First-principles data

At the r2SCAN+rVV10 level, the Mo(110)/wz-Al$_{0.67}$Sc$_{0.33}$N(0001)/Mo(110) heterostructure under short-circuit conditions (8 cation planes thick, ordered alloy with zigzag chains of the rarer cation, bcc Mo strained to fit the film, single domain, with In in place of all the outermost cations at its top interface, polarized away from the top interface) (remark: not checked against measurements; an interface reacted) shows an out-of-plane electric field E$_{film}$ (negative if opposed to the polarization P) of -0.7 MV/cm. At the r2SCAN+rVV10 with HSE06 band edges level, Ag on Al's site in GaAlSb2 (space group P-4m2) (an ordered alloy) (remark: spin-orbit coupling matters here, and is left out; less sure for a partly filled d or f shell; a charge may not be stable) shows an E(−1/−2) - E$_{VBM}$ of 0.46 eV and an E$_{CBM}$ - E(−1/−2) of 0.63 eV. At the HISS level, a Re substitutional on In in bixbyite In$_{2}$O$_{3}$ (indium site having 6 oxygen neighbours, mean distance 2.19 Å, excess of spin-up over spin-down worth 1 μB at charge +3 and 2 μB at charge +2) shows a ΔQ (+3/+2) of 2.26 amu^½ Å and a peak atomic displacement for the +3/+2 charge-state pair of 0.18 Å. At the RPBE on r2SCAN geometries level, Ir migration by the vacancy mechanism in Ag (space group Fm-3m) (on Ag's site, paired with a vacancy of Ag) (remark: not checked against measurements) shows a barrier to long-range 3D migration of 1.40 eV, a highest saddle-point energy for solute jumps, relative to the most stable solute–vacancy pair of 1.40 eV and a solute–vacancy binding energy (positive = attractive) of 0.02 eV.